Simulation summary

| Crystal | Case | Method | Remark | Shortest bond from adsorbate Cl to surface Sr [Å] | Largest adsorption-induced change in Cl-H bond length [Å] |
|---|---|---|---|---|---|
| HCl adsorbed on bare tetragonal SrTiO3(001), SrO-ended | coverage 0.83 per nm², intact | r2SCAN+rVV10 | the real surface's reconstruction is left out; at best metastable, as a reacted form is lower in r2SCAN+rVV10 | 3.37 | 0.013 |